When AcInTeSe (I-4m2) is calculated with rev-vdW-DF2, the E_form is -1.16 eV/atom.
When Cs8CrO5N9F (P1) is calculated with a learned potential, harmonic, on a structure that the potential relaxed and DFT didn't, the frequency of the softest zone-centre optic mode with a machine-learning interatomic potential (negative when imaginary) is 21 cm⁻¹, the highest Γ-point phonon frequency without LO-TO splitting (machine-learning potential) is 2080 cm⁻¹, the lowest phonon frequency at cell-doubling wavevectors from a machine-learning potential (negative if imaginary) is 9 cm⁻¹, the imaginary soft-mode frequency from an ML potential (most negative value, 0 if none) is 0 cm⁻¹, the phonon ω_max (MLIP) is 2099 cm⁻¹ and the ⟨ωph⟩ (ML potential) is 338 cm⁻¹.
We ran r²SCAN on BaLaO2 (barium lanthanum oxide) (R-3m) and found that its D_calc is 6.75 g cm⁻³, its formation energy ΔEcp relative to the most competing phases is 61 meV/atom, its cohesive energy per atom is 5.85 eV/atom and its DOS at the Fermi level is 0.34 per eV per atom.
When Nb3MnP4 (niobium manganese phosphide) (P-6m2) is calculated with r2SCAN+rVV10, the average volume per atom is 15.6 Å3/atom.
We ran r²SCAN on KLaSi (potassium lanthanum silicide) (P-1) and found that its largest local moment is 0.16 Bohr magnetons, its saturation magnetization is 0.00 T, its modulus of the electron spin polarization P(EF) is 1 % and its ferromagnetic stabilization energy relative to the lowest competing magnetic order is -9 meV per magnetic atom.
When intermetallic SrGaSn5 (P1) is calculated with r²SCAN, the net magnetic moment μ is 0.00 μB per atom.
When Cu3SF (I-4) is calculated with r2SCAN+rVV10, the net magnetic moment μ is 0.00 μB per atom.
When Ru2AgP3 (P21/m) is calculated with r2SCAN+rVV10, the average volume per atom is 14.8 Å3/atom.
When BiCd3Br3 (bismuth cadmium bromide) (Pm) is calculated with r2SCAN+rVV10, the bulk modulus B0 is 17 GPa.
When CuSi2P3 (Imm2) (no spin) is calculated with r²SCAN, the average volume per atom is 17.8 Å3/atom.
When the (001) surface of Zr4Ta17Mn16 (I4/mmm) (no spin) is calculated with r²SCAN, the surface energy per unit area is 1.34 J m⁻².
When Ga5TiO4 (P-1) is calculated with r²SCAN, the E_form is -1.64 eV/atom.